Task: estimate the SevenNet-0 (machine-learned potential) result for Ti<sub>3</sub>ZrN<sub>4</sub> (Cmmm, No. 65).
Answer: volume 10 Å³/atom

Task: estimate the PET-OMAD-S (machine-learned potential) result for KNa3In4Te8 (P422).
Answer: volume 31 Å³/atom

Q: What does vdW-DF-C09 give for YHfNi4 (F-43m)?
A: The volume is 14 Å³/atom.

Task: estimate the EAM (force field) result for CoAg (P63/mmc).
Answer: volume 14 Å³/atom

Task: estimate the PET-OMat-S (machine-learned potential) result for NiRuGe<sub>4</sub> (R-3m, No. 166).
Answer: volume 17 Å³/atom

Task: estimate the PET-OMat-S (machine-learned potential) result for Co<sub>2</sub>InNa<sub>3</sub>O<sub>6</sub> (C2/m, No. 12).
Answer: volume 11 Å³/atom

Q: What does PBEsol give for Al<sub>2</sub>NiPt (I4/mmm, No. 139)?
A: The volume is 13 Å³/atom.

Task: estimate the PBE result for SiGe (R3m, No. 160).
Answer: volume 22 Å³/atom